{"compound": "Sn5GeS3Se3", "system": "sheet", "method": "PBEsol", "alloy formation energy referenced to the corresponding Sn2SSe and Ge2SSe sheets [meV atom⁻¹]": -1.215}
{"compound": "SnGe5S3Se3", "system": "2D sheet", "method": "rev-vdW-DF2", "remark": "doubtful: it includes the strain energy of another functional's geometry", "alloy formation energy referenced to the corresponding Sn2SSe and Ge2SSe sheets [meV atom⁻¹]": -2.750}